Computed values

Q: What does r2SCAN+rVV10 on r2SCAN geometries give for one impact of a neutral 25 eV Ar atom on bare Si(111), with adatoms and rest atoms (2×2) (along the normal, straight-in line passing 1.28 Å from Si (z = −1.3 Å) and 1.35 Å from Si (z = −1.8 Å), z from the top, slab at 0 K) (remark: not checked against measurements; not converged with the k-mesh; one trajectory, not a mean)?
A: The net impact-induced energy change after slab relaxation, counting departed species at rest and taking the unimpacted slab plus free projectile as zero is 4.86 eV.